According to HSE06 + spin-orbit coupling, Sn₄GeTe₅ (space group I4) has a undoped conductivity over relaxation time (300 K) of 0.0034 ×10¹⁸ per Ω m s, a undoped conductivity over relaxation time (600 K) of 0.30 ×10¹⁸ per Ω m s and a undoped conductivity over relaxation time (900 K) of 1.9 ×10¹⁸ per Ω m s.
At the r2SCAN + spin-orbit coupling level, electron transport in Ca₄N₂S (space group Cmcm) shows a Seebeck coefficient at 300 K (doping 1e+18 per cm³) of -398 μV/K, a Seebeck coefficient at 300 K (doping 1e+19 per cm³) of -210 μV/K, a Seebeck coefficient at 300 K (doping 1e+20 per cm³) of -72 μV/K and a Seebeck coefficient at 300 K (doping 1e+21 per cm³) of -38 μV/K.
At the HSE06 + spin-orbit coupling level, hole transport in CaHfGe₂O₇ (space group C2) shows a Seebeck coefficient at 900 K (doping 1e+18 per cm³) of 813 μV/K, a Seebeck coefficient at 900 K (doping 1e+19 per cm³) of 615 μV/K, a Seebeck coefficient at 900 K (doping 1e+20 per cm³) of 417 μV/K and a Seebeck coefficient at 900 K (doping 1e+21 per cm³) of 221 μV/K.
At the HSE06 + spin-orbit coupling level, electron transport in MgCd₂Se₃ (space group Imm2) shows a Seebeck coefficient at 900 K (doping 1e+18 per cm³) of -401 μV/K, a Seebeck coefficient at 900 K (doping 1e+19 per cm³) of -212 μV/K and a Seebeck coefficient at 900 K (doping 1e+20 per cm³) of -74 μV/K.